First-principles data

r2SCAN+rVV10 predicts that the etch step ClF3(g) → Cl (on 1 Ta) + 3 F (each on 1 Ta) (ClF3 breaking its Cl-F bond) on bare cubic TaN(100), distorted (1.54 nm² cell) (remark: its electronic state is in doubt; the ideal slab's distortion is peculiar to this cell) has a ZPE correction to the reaction energy (separated reactants → product) of 0.03 eV.

r2SCAN meta-GGA predicts that Cu$_3$Sn (Pmmn) (D0a, b < c < a, (010)[100] shear, other stress components relaxed) has an effective elastic constant of the slowest sound wave at shear strain γ = 14% of 6.8 GPa.

DD-r2SCAN predicts that a F–Ge defect pair (F$_\text{C}$–Ge$_\text{Si}$) in 4H-carborundum (minimum-energy configuration at every charge state) (remark: its two charges lie on unlike sites or axes; not checked against measurements) has a (1+/3+) CTL above the VBM of 0.98 eV, a rate of change with pressure of E$_T$ − E$_V$ for the (+3/+1) level of -2 meV/GPa and a d[E$_C$ − ε(+3/+1)]/dP of 5 meV/GPa.

DFT (PBEsol) gives the band of the scissor of SiH2 bonded to two O (one mode per cell) at the reacting site after the step O-SiH2(NHtBu)* + H2O → O-SiH2(OH)* + tBuNH2 (earlier: SiH2(NHtBu)2 binds at O-H and loses NHtBu as tBuNH2) on OH-terminated amorphous InGaZnO$_4$ (6.9 OH nm⁻²) (lateral cell size 1.2 nm²) (remark: not checked against measurements; one small patch, and a learned potential made the glass; the product may have lower forms; rough, from few k-points) a per-cell infrared absorption intensity summed over x and y in the surface plane of 50 km/mol.

r2SCAN+rVV10//rev-vdW-DF2 gives N$_2$H$_4$* + Cl* → NH$_2$NH* + HCl* over Mo(321) at an Cl precoverage of 7.2 per nm² (simulation cell of 1.11 nm² in the surface plane) (remark: not checked against measurements) a reaction energy relative to isolated adsorbed species, without coadsorbate interactions of 1.66 eV.

LAK on r2SCAN geometries predicts that InGaZnO4 (R3m) with Hf on 4% of the Zn sites (4.9×10²⁰ cm⁻³) (crystal with Ga and Zn in separate layers, periodic array of neutral dopants, at the undoped r2SCAN lattice, no spin-orbit coupling) (remark: not checked against measurements) has an E$_F$ − E$_C$ of 1.091 eV.

r2SCAN ΔSCF on r2SCAN+rVV10 geometries gives an N atom (bonded to N) of intact adsorbed N2O on OH-terminated m-ZrO$_2$($\bar{1}$11) (4.5 bridging OH nm⁻²) (at a coverage of 0.75/nm²) (remark: not checked against measurements) an initial-state part of the N 1s XPS chemical shift relative to nitrogen bonded to one neighboring nitrogen in N$_2$O vapor of 0.49 eV.

r2SCAN+rVV10 predicts that the reaction Hf* + F* + Hacac(g) → Hf(acac)* + HF(g) at a top Hf atom (originally bonded to 6 F) on HfF4(-111) (1.78 nm² cell) (remark: not checked against measurements) has a reaction energy for uptake of the ligand of -0.87 eV.